Computed values

## Si (Fd-3m, no. 227), Tl on Si's site at the perfect screw dislocation, Burgers vector 1/2⟨110⟩, line along ⟨110⟩, core structure: glide set, reconstructed with a double period, one defect per 15.4 Å of line
r2SCAN results
remark: this method missed its lab check
binding energy to the dislocation (positive if they attract, charge -1): 0.58 eV
binding energy to the dislocation (positive if they attract, charge 0): 0.83 eV

## Zr_Ta substitutional defect in amorphous Ta4N, site average
PBEsol on r2SCAN geometries results
remark: not checked against measurements; a learned potential made the glass; only 1 site gave a value; sites were chosen for an easy hop of the host's atom
barrier to hop into a neighbouring Ta vacancy: 0.73 eV
activation energy of the vacancy hop relative to Ta's own (barrier difference less binding): -0.97 eV

## zinc-blende SZn (F-43m, no. 216), Ag–H complex (Ag_Zn–H_i), charge-state-specific ground-state geometry
HSE06 results
remark: not checked against measurements
lowest principal value of the elastic dipole (positive if it expands the crystal) (charge 0): 6.9 eV
middle principal value of the elastic dipole (positive if it expands the crystal) (charge 0): 7.8 eV
highest principal value of the elastic dipole (positive if it expands the crystal) (charge 0): 7.8 eV

## interstitial chlorine in amorphous indium gallium zinc oxide (In:Ga:Zn = 1:2:1), site average
HSE06 (relaxed in HSE06) + transition-state theory with r2SCAN prefactors results
remark: a learned potential made the glass; not checked against measurements; a lower hop is often missed; one hop doesn't show how mobile it is
log10 of the lowest-barrier hop's rate per second (charge -1, Cl moves to another place, at 100 °C): -4.9
log10 of the lowest-barrier hop's rate per second (charge -1, Cl moves to another place, at 250 °C): 0.1
log10 of the lowest-barrier hop's rate per second (charge -1, Cl moves to another place, at 400 °C): 2.9

## gas-phase reaction MoCl5(NH3) → MoCl5 + NH3
a collision-limit estimate on PBE0-D3(BJ) results
remark: not checked against measurements
log10 of an upper bound on the high-pressure rate constant in s⁻¹ (200 °C): 6.1
log10 of an upper bound on the high-pressure rate constant in s⁻¹ (300 °C): 8.1
log10 of an upper bound on the high-pressure rate constant in s⁻¹ (400 °C): 9.5

## Ta (P42/mnm, no. 136), S trapped at a vacancy, ground-state Ta site, vacancies at equilibrium, 1 bar H2S + 1 bar H2, ignoring compound formation
RPBE on rescaled r2SCAN geometries results
remark: not checked against measurements
log10 of the solubility in S atoms per host atom (100 °C): -2.9
log10 of the solubility in S atoms per host atom (400 °C): -3.0
log10 of the solubility in S atoms per host atom (800 °C): -2.9

## a-InGaZnO (In:Ga:Zn = 2:3:1), O atom (bonded to 1 In and 2 Ga; 3.92 Å from the defect) at an O vacancy holding one H (charge -1; as H on metal; the missing O was bonded to 3 In; nearest metals In at 1.8 Å, In at 2.3 Å, In at 2.5 Å, Zn at 2.9 Å and Ga at 3.0 Å)
r2SCAN results
remark: such values missed their lab check; a learned potential made the glass; metals trap two of the electrons, and in HSE06 such forms are almost never as stable as charge +1; the sign means little, as η is near 1
quadrupole coupling C_Q of ¹⁷O: 4.82 MHz
field-gradient asymmetry η: 0.93

## RuCl2(CO)3 on Ru(0001) with 3.9 preadsorbed C2H5 per nm², 1.02 nm² surface supercell
rev-vdW-DF2 results
net Bader charge on the adsorbate: -1.30 e
work function change on adsorption: 1.17 eV
highest harmonic wavenumber of the adsorbate: 1990 cm-1